Calculated properties

With RPBE, we obtain for fcc Cu Σ11 (113)[1-10] symmetric tilt grain boundary containing B solute (one solute atom per 0.85 nm²) (remark: the same calculation in r2SCAN missed its lab check) a minimum segregation energy over all sites, relative to an interstitial site in bulk Cu (negative if bound) of -0.97 eV.
With r2SCAN, we obtain for C at the coincidence interface of Cu(111) with Ti-terminated TiN(111) (substituting on the most open Cu site, one solute atom per 0.66 nm², matched at 4:3 surface cells, rotated by 30°, TiN strained by -2.4% and -2.4%) (remark: not checked against measurements; an idealized interface, with no sites tried inside the TiN; the solute relaxes over 1 Å off that site) a solute binding energy relative to an interstitial site in bulk Cu, negative if bound of -0.88 eV.
With r2SCAN, we obtain for C-segregated Cu(111)/wz-AlN(000-1) coincidence interface, N-terminated (most stable interstitial site, one solute atom per 0.72 nm², matched at 13:9 surface cells, rotated by 13.9°, AlN strained by -2.2% and -2.2%) (remark: not checked against measurements; an idealized interface, with no sites tried inside the AlN) a solute binding energy relative to an interstitial site in bulk Cu, negative if bound of -0.58 eV.
Calculations on O at the coincidence heterointerface formed by Ta-terminated trigonal Ta2N(0001) and Cu(111) (one solute atom per 0.72 nm², matched at 13:9 surface cells, rotated by 13.9°, Ta2N strained by -1.2% and -1.2%) with PBEsol (remark: not checked against measurements; an idealized interface, with no sites tried inside the Ta2N) yield a minimum segregation energy over all sites, relative to an interstitial site in bulk Cu (negative if bound) of -2.49 eV.